Q: What does r²SCAN's bands fitted to HSE06's (with spin-orbit coupling) give for cubic MgCsBr3 (Pm-3m) (temperature: 600, bands: hse06, doping: 21)?
A: The HSE06+SOC band gap of the bands used (negative for band overlap) is 3.69 eV.

Q: What does r²SCAN's bands fitted to HSE06's (with spin-orbit coupling) give for alpha-As4S4?
A: The HSE06+SOC band gap of the bands used (negative for band overlap) is 2.53 eV.

Task: estimate the r²SCAN's bands fitted to HSE06's (with spin-orbit coupling) result for rhombohedral Co5Ta2Hf3Li3Ge5 (R3m) (temperature: 600, bands: hse06, doping: 21).
Answer: HSE06+SOC band gap of the bands used (negative for band overlap) 1.71 eV

Task: estimate the r²SCAN's bands fitted to HSE06's (with spin-orbit coupling) result for cubic Ac3NaGeTe3 (Pm-3m).
Answer: HSE06+SOC band gap of the bands used (negative for band overlap) -0.02 eV